Computed values

Within PBE0-D3(BJ)//ωB97X-D3(BJ), the gas-phase ion-pair formation e⁻ + TiCpCl3 → TiCpCl2⁺ + Cl⁻ + e⁻ (remark: not checked against measurements) is found to have a thermochemical threshold energy at 0 K of 7.76 eV.
the F-loss channel forming TaO<sub>2</sub>⁻ in DEA to gaseous TaO<sub>2</sub>F was studied in r2SCAN-D4//ωB97X-D3(BJ) (remark: not checked against measurements), where its thermochemical threshold energy at 0 K equals 4.06 eV.
Within CCSD(T)//ωB97X-D3(BJ), the gas-phase ion-pair formation e⁻ + GaMe(OMe)2 → GaMe(OMe)⁺ + OCH3⁻ + e⁻ (remark: not checked against measurements) is found to have a thermochemical threshold energy at 0 K of 9.05 eV.
Within r2SCAN-D4//ωB97X-D3(BJ), the gas-phase dissociative ionization e⁻ + In(Me-amd) → In + Me-amd⁺ (rearranged) + 2 e⁻ (Me-amd: N,N'-dimethylacetamidinato) (remark: not checked against measurements) is found to have a thermochemical threshold energy at 0 K of 11.38 eV.
Within r2SCAN-D4//ωB97X-D3(BJ), the gas-phase dissociative electron attachment e⁻ + NiOI → NiO⁻ + I (remark: not checked against measurements; a ground state's spin is unsure) is found to have a thermochemical threshold energy at 0 K of 1.08 eV.
the electron-induced heterolytic cleavage SnClI<sub>3</sub> → SnI<sub>3</sub>⁺ + Cl⁻ in the gas phase was studied in B2GP-PLYP-D3(BJ)//ωB97X-D3(BJ) (remark: not checked against measurements), where its thermochemical threshold energy at 0 K equals 7.45 eV.
Within ωB97M-V//ωB97X-D3(BJ), the gas-phase dissociative ionization e⁻ + MgCp2 → MgCp⁺ + Cp + 2 e⁻ (remark: not checked against measurements) is found to have a thermochemical threshold energy at 0 K of 9.96 eV.
the gas-phase dissociative electron attachment e⁻ + AlHMeCl → AlHMe + Cl⁻ was studied in PBE0-D3(BJ)//ωB97X-D3(BJ) (remark: not checked against measurements), where its thermochemical threshold energy at 0 K equals 1.56 eV.
the gas-phase dissociative ionization e⁻ + GaMe2(OH2) → GaMe(OH2) + CH3⁺ + 2 e⁻ was studied in CCSD(T)//ωB97X-D3(BJ) (remark: not checked against measurements), where its thermochemical threshold energy at 0 K equals 11.27 eV.
the gas-phase dissociative electron attachment e⁻ + GeMe3(NMe2) → GeMe2(NMe2) + CH3⁻ was studied in B2GP-PLYP-D3(BJ)//ωB97X-D3(BJ) (remark: not checked against measurements), where its thermochemical threshold energy at 0 K equals 3.29 eV.
the gas-phase dissociative electron attachment e⁻ + HfH2 → HfH⁻ + H was studied in B2GP-PLYP-D3(BJ)//ωB97X-D3(BJ) (remark: not checked against measurements), where its thermochemical threshold energy at 0 K equals 2.58 eV.
Within ωB97M-V//ωB97X-D3(BJ), the gas-phase dissociative ionization e⁻ + GeH3(tBu) → GeH3 + tBu⁺ + 2 e⁻ (remark: not checked against measurements) is found to have a thermochemical threshold energy at 0 K of 9.55 eV.